Computed values

Formula & Symmetry & System & Functional & Remark & Result \\
\hline
Cu$_{2}$GeS$_{2}$Te$_{2}$Zn & P1 & (010) surface & r2SCAN & - & surface energy γ 0.40 J/m^2 \\
OSbSc$_{2}$ & Pmmn & - & r2SCAN & - & magnetic moment 0.00 μB per atom \\
Hf$_{3}$MgN & Cmcm & - & r2SCAN & - & bulk modulus 123 GPa \\
Bi2TeSe2 & Pnma & (100) surface & r2SCAN+rVV10 & - & surface energy γ 0.20 J/m^2 \\
CsErO$_{2}$ & P6$_{3}$/mmc & - & PBEsol, with the gap widened to HSE06's & 4f levels left out & high-frequency dielectric constant with the band gap corrected to the HSE06 value 3.8; ε$_{static}$ (E$_{g}$ widened to the HSE06 value) 21.6 \\
Ca$_{5}$Ga$_{6}$O$_{14}$ & Cmc2$_{1}$ & - & an optimally tuned hybrid (PBE-based) & - & tuned fraction of short-range exact exchange 28.8 %; WF spread Ω for the orbital used to tune the hybrid 1.08 Å² \\
CuMg30MnO32 & P4/mmm & temperature: 300 & Boltzmann equation in r2SCAN+U & - & mean fractional linewidth ⟨Γ/ω⟩ at T = 300 K from the r2SCAN+U phonon Boltzmann equation 1.11 % \\
Mo$_{3}$Ti$_{5}$ & R$\bar{3}$m & - & r2SCAN & - & width of the energy window where the principal components of Re ε differ in sign 0.00 eV; CIE 1976 a,b chroma 2; lightness index L* 78.6; a* (CIE 1976 L*a*b*) 2; CIELAB b* 0.0; minimum plasma frequency over polarization directions 2.99 eV \\